{"compound": "baryte (BaSO4)", "system": "(100) slab, 13.3 Å film", "method": "HSE06 hybrid DFT", "calculated band gap [eV]": 5.73}
{"compound": "TeO2", "space_group": "Fdd2", "system": "(010) surface, 7.9 Å film", "method": "HSE06 hybrid DFT", "calculated band gap [eV]": 4.78, "lab value": "bulk TeO2 (amorphous): optical gap 3.44 eV"}
{"compound": "ordered Cd0.75Zn0.25S0.5Se0.5", "space_group": "No. 38", "system": "(010) slab, 15.8 Å film", "method": "TASK", "calculated band gap [eV]": 2.05}
{"compound": "ordered Mg0.5Zn0.5S", "space_group": "No. 62", "system": "(001) slab, 6.9 Å film", "method": "HISS", "calculated band gap [eV]": 4.38}
{"compound": "Sb3AsS6", "space_group": "No. 11", "method": "HSE06+D3(BJ)", "calculated band gap [eV]": 0.73}
{"compound": "Ti4AgZn", "system": "(110) film, about 8 Å thick, with Li for the outermost Ag", "method": "HSEsol", "calculated band gap [eV]": 0.00}
{"compound": "La2Al2SiGeO10", "space_group": "C2", "method": "PBEsol+D3", "calculated band gap [eV]": 3.92}
{"compound": "SrGaAlSe4", "space_group": "P4/nbm", "system": "(100) surface, 11.5 Å film", "method": "r2SCAN meta-GGA", "calculated band gap [eV]": 2.55}
{"compound": "CuRh4Hf5", "space_group": "No. 123", "system": "(110) slab, 6.9 Å film", "method": "HSE06 hybrid DFT", "calculated band gap [eV]": 0.00}
{"compound": "KIn2ClBr2", "space_group": "I4/mmm", "system": "(110) surface, 12.9 Å film", "method": "HLE16", "calculated band gap [eV]": 3.49}
{"compound": "FeSbSe", "space_group": "P21/c", "method": "HSE06 hybrid DFT", "calculated band gap [eV]": 1.23}
{"compound": "IrSc5LuO12", "space_group": "No. 1", "method": "HSE06 hybrid DFT", "calculated band gap [eV]": 2.01}
{"compound": "Mg6S5Se", "space_group": "R3", "method": "HSE06 hybrid DFT", "calculated band gap [eV]": 4.29}
{"compound": "Al5Cu2", "system": "(101)-oriented slab, about 8 Å thick, with Pt for the outermost Cu", "method": "HSE06 hybrid DFT", "calculated band gap [eV]": 0.00}
{"compound": "Po", "space_group": "R-3m", "system": "(10-10) surface, 9.6 Å film", "method": "N12-SX", "calculated band gap [eV]": 0.00, "lab value": "bulk Po (β, simple rhombohedral, R-3m): band gap 0 eV (metallic, no gap)"}
{"compound": "NiRhMg2Sb2", "space_group": "No. 72", "method": "HISS", "calculated band gap [eV]": 0.00}